First-principles data

Compound  Space group  System  Functional  Remark  Highest-frequency Γ mode without LO–TO splitting [cm-1]
ZnHgBe2Se4  Cm, #8  -  DFT-PBEsol  without LO-TO splitting  511
MgCd4O5  I4/m  +2% biaxial strain in the (100) plane  SevenNet-0 (machine-learned potential)  without LO-TO splitting  423
B7NP6  I-4m2  -  PET-OMat-S (machine-learned potential)  without LO-TO splitting  867
InAsO2  R-3m, #166  with the lattice vectors of InScO2  SevenNet-l3i5 (machine-learned potential)  without LO-TO splitting  537
Cu3MgPd2  P4/mmm, #123  -  DFT-r2SCAN  without LO-TO splitting  284
SnHfO4  Cmmm, #65  pressure: 6 GPa  DFT-r2SCAN  without LO-TO splitting  817
ZrAuAl2  P4/mmm  -  DFT-r2SCAN  without LO-TO splitting  326
AlCoMn2  F-43m, #216  +3% (110) biaxial strain  DFT-r2SCAN  doubtful: the run may have ended in a false, metastable or unconverged electronic or spin state; without LO-TO splitting  340